gaseous MoCl5(hmds), name: (bis(trimethylsilyl)amido)pentachloromolybdenum by binary-encounter-Bethe (BEB) theory on G0W0 levels//ωB97X-D3(BJ) (remark: not checked against measurements) => total ionisation cross section σ_ion for 10 eV electrons 0.0624 Å², total ionisation cross section σ_ion for 12 eV electrons 1.95 Å², total ionisation cross section σ_ion for 15 eV electrons 8.07 Å², total ionisation cross section σ_ion for 20 eV electrons 20.6 Å², total ionisation cross section σ_ion for 30 eV electrons 37.2 Å², total ionisation cross section σ_ion for 50 eV electrons 49.5 Å²
gaseous NbH3, name: niobium trihydride by binary-encounter-Bethe (BEB) theory on G0W0 levels//ωB97X-D3(BJ) (remark: not checked against measurements; a structure keeps a stray imaginary mode) => total ionisation cross section σ_ion for 10 eV electrons 0.270 Å², total ionisation cross section σ_ion for 12 eV electrons 1.08 Å², total ionisation cross section σ_ion for 15 eV electrons 2.70 Å², total ionisation cross section σ_ion for 20 eV electrons 4.70 Å², total ionisation cross section σ_ion for 30 eV electrons 6.72 Å², total ionisation cross section σ_ion for 50 eV electrons 7.78 Å²
gaseous AsH(vinyl), name: hydrido(vinyl)arsenic by binary-encounter-Bethe (BEB) theory on G0W0 levels//ωB97X-D3(BJ) (remark: not checked against measurements) => total ionisation cross section σ_ion for 10 eV electrons 0.253 Å², total ionisation cross section σ_ion for 12 eV electrons 0.919 Å², total ionisation cross section σ_ion for 15 eV electrons 2.36 Å², total ionisation cross section σ_ion for 20 eV electrons 4.63 Å², total ionisation cross section σ_ion for 30 eV electrons 7.70 Å², total ionisation cross section σ_ion for 50 eV electrons 9.74 Å²
gaseous LaOBr, name: bromooxolanthanum by binary-encounter-Bethe (BEB) theory on G0W0 levels//ωB97X-D3(BJ) (remark: not checked against measurements) => total ionisation cross section σ_ion for 10 eV electrons 0.272 Å², total ionisation cross section σ_ion for 12 eV electrons 1.88 Å², total ionisation cross section σ_ion for 15 eV electrons 4.15 Å², total ionisation cross section σ_ion for 20 eV electrons 6.89 Å², total ionisation cross section σ_ion for 30 eV electrons 10.2 Å², total ionisation cross section σ_ion for 50 eV electrons 12.6 Å²
gaseous CoH(CO)2, name: dicarbonylhydridocobalt by binary-encounter-Bethe (BEB) theory on Hartree-Fock orbitals with an ωB97M-V threshold (remark: not checked against measurements; its ionization threshold is unsure) => total ionisation cross section σ_ion for 10 eV electrons 0.278 Å², total ionisation cross section σ_ion for 12 eV electrons 0.679 Å², total ionisation cross section σ_ion for 15 eV electrons 1.31 Å², total ionisation cross section σ_ion for 20 eV electrons 2.49 Å²
gaseous SnMe3(NHMe), name: trimethyl(methylamido)tin by binary-encounter-Bethe (BEB) theory on G0W0 levels//ωB97X-D3(BJ) (remark: not checked against measurements) => total ionisation cross section σ_ion for 10 eV electrons 0.264 Å², total ionisation cross section σ_ion for 12 eV electrons 1.15 Å², total ionisation cross section σ_ion for 15 eV electrons 3.16 Å², total ionisation cross section σ_ion for 20 eV electrons 7.94 Å², total ionisation cross section σ_ion for 30 eV electrons 14.4 Å², total ionisation cross section σ_ion for 50 eV electrons 19.2 Å²
gaseous CdMe2, name: dimethylcadmium by binary-encounter-Bethe (BEB) theory on G0W0 levels//ωB97X-D3(BJ) (remark: not checked against measurements) => total ionisation cross section σ_ion for 10 eV electrons 0.158 Å², total ionisation cross section σ_ion for 12 eV electrons 0.669 Å², total ionisation cross section σ_ion for 15 eV electrons 1.91 Å², total ionisation cross section σ_ion for 20 eV electrons 4.40 Å², total ionisation cross section σ_ion for 30 eV electrons 8.11 Å², total ionisation cross section σ_ion for 50 eV electrons 11.0 Å²
gaseous Hguan, name: N,N'-diisopropyl-N'',N''-dimethylguanidine by binary-encounter-Bethe (BEB) theory on G0W0 levels//ωB97X-D3(BJ) (remark: not checked against measurements) => total ionisation cross section σ_ion for 10 eV electrons 0.555 Å², total ionisation cross section σ_ion for 12 eV electrons 1.48 Å², total ionisation cross section σ_ion for 15 eV electrons 4.45 Å², total ionisation cross section σ_ion for 20 eV electrons 11.6 Å², total ionisation cross section σ_ion for 30 eV electrons 22.3 Å², total ionisation cross section σ_ion for 50 eV electrons 31.1 Å²
gaseous SiBr2I, name: dibromoiodosilyl radical by binary-encounter-Bethe (BEB) theory on G0W0 levels//ωB97X-D3(BJ) (remark: not checked against measurements) => total ionisation cross section σ_ion for 10 eV electrons 0.170 Å², total ionisation cross section σ_ion for 12 eV electrons 1.33 Å², total ionisation cross section σ_ion for 15 eV electrons 4.47 Å², total ionisation cross section σ_ion for 20 eV electrons 8.99 Å², total ionisation cross section σ_ion for 30 eV electrons 14.2 Å², total ionisation cross section σ_ion for 50 eV electrons 17.2 Å²
gaseous InMe2(NH2), name: amidodimethylindium by binary-encounter-Bethe (BEB) theory on Hartree-Fock orbitals with an ωB97M-V threshold (remark: not checked against measurements) => total ionisation cross section σ_ion for 10 eV electrons 0.199 Å², total ionisation cross section σ_ion for 12 eV electrons 0.870 Å², total ionisation cross section σ_ion for 15 eV electrons 2.04 Å²
gaseous Hf(OMe)4(OH2), name: aquatetramethoxohafnium by binary-encounter-Bethe (BEB) theory on G0W0 levels//ωB97X-D3(BJ) (remark: not checked against measurements) => total ionisation cross section σ_ion for 10 eV electrons 0.0187 Å², total ionisation cross section σ_ion for 12 eV electrons 1.14 Å², total ionisation cross section σ_ion for 15 eV electrons 3.33 Å², total ionisation cross section σ_ion for 20 eV electrons 8.97 Å², total ionisation cross section σ_ion for 30 eV electrons 17.3 Å², total ionisation cross section σ_ion for 50 eV electrons 24.7 Å²
gaseous AsMe3, name: trimethylarsine by binary-encounter-Bethe (BEB) theory on G0W0 levels//ωB97X-D3(BJ) (remark: not checked against measurements) => total ionisation cross section σ_ion for 10 eV electrons 0.302 Å², total ionisation cross section σ_ion for 12 eV electrons 0.973 Å², total ionisation cross section σ_ion for 15 eV electrons 2.49 Å², total ionisation cross section σ_ion for 20 eV electrons 5.91 Å², total ionisation cross section σ_ion for 30 eV electrons 10.5 Å², total ionisation cross section σ_ion for 50 eV electrons 13.8 Å²
gaseous IrCl(PF3), name: chloro(trifluorophosphine)iridium by binary-encounter-Bethe (BEB) theory on G0W0 levels//ωB97X-D3(BJ) (remark: not checked against measurements) => total ionisation cross section σ_ion for 10 eV electrons 0.0232 Å², total ionisation cross section σ_ion for 12 eV electrons 0.690 Å², total ionisation cross section σ_ion for 15 eV electrons 2.54 Å², total ionisation cross section σ_ion for 20 eV electrons 5.51 Å², total ionisation cross section σ_ion for 30 eV electrons 10.2 Å², total ionisation cross section σ_ion for 50 eV electrons 14.3 Å²
gaseous SeCl(SH), name: chloro(sulfanyl)selenium by binary-encounter-Bethe (BEB) theory on G0W0 levels//ωB97X-D3(BJ) (remark: not checked against measurements) => total ionisation cross section σ_ion for 10 eV electrons 0.126 Å², total ionisation cross section σ_ion for 12 eV electrons 0.818 Å², total ionisation cross section σ_ion for 15 eV electrons 2.59 Å², total ionisation cross section σ_ion for 20 eV electrons 5.61 Å², total ionisation cross section σ_ion for 30 eV electrons 9.35 Å², total ionisation cross section σ_ion for 50 eV electrons 11.9 Å²
gaseous Hf(OMe)4(PMe3), name: tetramethoxo(trimethylphosphine)hafnium by binary-encounter-Bethe (BEB) theory on G0W0 levels//ωB97X-D3(BJ) (remark: not checked against measurements) => total ionisation cross section σ_ion for 10 eV electrons 0.310 Å², total ionisation cross section σ_ion for 12 eV electrons 2.04 Å², total ionisation cross section σ_ion for 15 eV electrons 5.54 Å², total ionisation cross section σ_ion for 20 eV electrons 14.1 Å², total ionisation cross section σ_ion for 30 eV electrons 26.3 Å², total ionisation cross section σ_ion for 50 eV electrons 36.4 Å²
gaseous VMe3, name: trimethylvanadium by binary-encounter-Bethe (BEB) theory on G0W0 levels//ωB97X-D3(BJ) (remark: not checked against measurements) => total ionisation cross section σ_ion for 10 eV electrons 0.225 Å², total ionisation cross section σ_ion for 12 eV electrons 1.03 Å², total ionisation cross section σ_ion for 15 eV electrons 2.81 Å², total ionisation cross section σ_ion for 20 eV electrons 6.28 Å², total ionisation cross section σ_ion for 30 eV electrons 10.9 Å², total ionisation cross section σ_ion for 50 eV electrons 14.3 Å²